First-principles data

formula & space group & system & functional & remark & result \\
\hline
Rh-Pt compound Rh3Pt13 & Amm2, No. 38 & neutral Pt vacancy (site 2 of 7), periodic cell with 32 atoms & DFT (LDA) & - & DOS near EF (about ±0.4 eV) 1.580 states/eV per atom \\
Zr5CSb3 & P63/mcm, No. 193 & neutral Zr vacancy (17-fold site), periodic cell with 36 atoms & DFT (LDA) & - & DOS near EF (about ±0.4 eV) 0.499 states/eV per atom \\
magnesium platinum boride (Mg2Pt6B) & Fm-3m, No. 225 & neutral B vacancy, periodic cell with 36 atoms & r²SCAN+D3(BJ)-ATM & - & DOS near EF (about ±0.4 eV) 0.591 states/eV per atom \\
chromium titanium germanide (CrTi2Ge2) & P4/mbm, No. 127 & Ti-site W, substitution level 1/12 & DFT-PBEsol & - & DOS near EF (about ±0.4 eV) 0.666 states/eV per atom \\
Ca-Al-Sn compound Ca4AlSn3 & C2/c, No. 15 & Ca-site Zr, substitution level 1/16 & DFT-r2SCAN & - & DOS near EF (about ±0.4 eV) 0.294 states/eV per atom \\
titanium aluminum nitride (Ti2AlN) & P63/mmc, No. 194 & Al-site Rh, 12.5% Rh doping & HSE03 & - & DOS near EF (about ±0.4 eV) 0.347 states/eV per atom \\
La-Rh-Au-Ga compound La2Rh3AuGa4 & P-4m2, No. 115 & neutral Rh vacancy (4-fold site), periodic cell with 30 atoms & WC & - & DOS near EF (about ±0.4 eV) 0.698 states/eV per atom \\
yttrium iridium telluride (Y4IrTe3) & Cmmm, No. 65 & Y-site Lu (next to 2 Ir and 4 Te), substitution level 1/16 & DFT-PBEsol & - & DOS near EF (about ±0.4 eV) 0.614 states/eV per atom \\
hafnium tantalum tin selenide (HfTaSnSe6) & P3m1, No. 156 & - & r²SCAN+D3(BJ) & - & DOS near EF (about ±0.4 eV) 0.240 states/eV per atom \\
PbO2 (plumbic oxide) & Pnma, No. 62 & Pb-site Au, substitution level 1/8 & DFT-r2SCAN & - & DOS near EF (about ±0.4 eV) 0.154 states/eV per atom \\
NbPtS2Te2 & P1, No. 1 & - & GAM & - & DOS near EF (about ±0.4 eV) 0.553 states/eV per atom \\
Ba2Pt2InSnGe4 & P4mm, No. 99 & - & BEEF-vdW & - & DOS near EF (about ±0.4 eV) 0.370 states/eV per atom \\
Co-Sn-Pb compound CoSnPb & P4/mbm, No. 127 & - & vdW-DF-cx & - & DOS near EF (about ±0.4 eV) 0.806 states/eV per atom \\
La-In-Sn compound La3InSn3 & C2/m, No. 12 & - & vdW-DF-cx & - & DOS near EF (about ±0.4 eV) 0.705 states/eV per atom \\
Zr-Pd-Ag compound ZrPdAg & P4/nmm, No. 129 & - & SOGGA & - & DOS near EF (about ±0.4 eV) 0.615 states/eV per atom \\
NbFeCo4 & F-43m & - & N12 & - & DOS near EF (about ±0.4 eV) 1.383 states/eV per atom; spin polarization P close to the Fermi level -54.27 %; maximum spin magnetic moment on a single atom 2.526 Bohr magnetons \\
Zr-Ni-Ga compound ZrNi4Ga & F-43m, No. 216 & neutral Ga on the Zr site, periodic cell with 24 atoms & optB86b-vdW & - & DOS near EF (about ±0.4 eV) 0.750 states/eV per atom \\
δ′-Ti2N & I41/amd & Na substituting for Ti, 1 in 20 & DFT-HSE06 & - & DOS near EF (about ±0.4 eV) 0.345 states/eV per atom \\
LTO lanthanum copper oxide & - & O-site P (6-fold site), substitution level 1/16 & DFT-r2SCAN & - & DOS near EF (about ±0.4 eV) 0.130 states/eV per atom \\
AgSO4 & P-1 & neutral O vacancy (site 2 of 4), 36-atom cell & DFT (LDA) & - & DOS near EF (about ±0.4 eV) 0.284 states/eV per atom \\
Nb-Mo-Rh compound Nb6Mo5Rh & C2/m, No. 12 & neutral Nb vacancy (next to 6 Mo and 2 Rh), periodic cell with 24 atoms & DFT-PBEsol & - & DOS near EF (about ±0.4 eV) 0.788 states/eV per atom \\
hafnium titanium nitride (Hf19TiN8) & P1, No. 1 & - & DFT-r2SCAN & - & DOS near EF (about ±0.4 eV) 0.523 states/eV per atom \\
Fe3Sn & P63/mmc & Pt substituting for Fe, 1 in 18 & DFT-r2SCAN & - & DOS near EF (about ±0.4 eV) 0.511 states/eV per atom; spin polarization P close to the Fermi level -29.49 %; M_tot per cell 44.21 Bohr magnetons; maximum spin magnetic moment on a single atom 2.726 Bohr magnetons \\
Cr-W-Pt compound Cr3W3Pt2 & R32, No. 155 & - & optB86b-vdW & - & DOS near EF (about ±0.4 eV) 1.052 states/eV per atom; spin polarization P close to the Fermi level -10.21 %; maximum spin magnetic moment on a single atom 0.821 Bohr magnetons \\
Ti8C4O3 & C2/m, No. 12 & neutral C vacancy (site 3 of 3), periodic cell with 30 atoms & HISS & - & DOS near EF (about ±0.4 eV) 0.348 states/eV per atom \\
ZrTaNb2 & P4/mmm & W substituting for Nb, 25% W & DFT-HSE06 & - & DOS near EF (about ±0.4 eV) 1.128 states/eV per atom \\
Mn2FeNi & P4/mmm & Cu substituting for Fe, 1 in 8 & DFT-PBEsol & - & DOS near EF (about ±0.4 eV) 1.112 states/eV per atom; spin polarization P close to the Fermi level 24.41 %; M_tot per cell 58.77 Bohr magnetons; maximum spin magnetic moment on a single atom 2.860 Bohr magnetons \\
Pt-Pd-Bi compound PtPd9Bi2 & P4/mmm, No. 123 & neutral Pd vacancy (site 3 of 4), periodic cell with 24 atoms & SCAN+rVV10 & - & DOS near EF (about ±0.4 eV) 0.942 states/eV per atom \\
ScNbPd6 & P4/mmm & - & DFT-PBEsol & - & DOS near EF (about ±0.4 eV) 0.477 states/eV per atom \\
Hf2Ir2Co2InAl & P-4m2, No. 115 & Co-site Zn, substitution level 1/8 & DFT-PBEsol & doubtful & DOS near EF (about ±0.4 eV) 0.458 states/eV per atom; spin polarization P close to the Fermi level 11.98 %; M_tot per cell 6.191 Bohr magnetons; maximum spin magnetic moment on a single atom 1.058 Bohr magnetons \\
Mn-Ga-Al compound MnGaAl & P42/mmc, No. 131 & - & DFT-r2SCAN & - & DOS near EF (about ±0.4 eV) 0.434 states/eV per atom; spin polarization P close to the Fermi level -17.55 %; maximum spin magnetic moment on a single atom 2.365 Bohr magnetons \\
Sr5Bi3 & P63/mcm & - & DFT-HSE06 & - & DOS near EF (about ±0.4 eV) 0.236 states/eV per atom \\